Calculated properties

We ran ωB97M-V//r2SCAN+rVV10 on α-cristobalite SiO$_{2}$(101) with 4.9 Si-CH$_{3}$ per nm² and adsorbed H$_{2}$O$_{2}$ (undissociated, 0.61 molecules/nm²) (remark: not checked against measurements) and found that its adsorption energy (negative if bound) is -0.46 eV.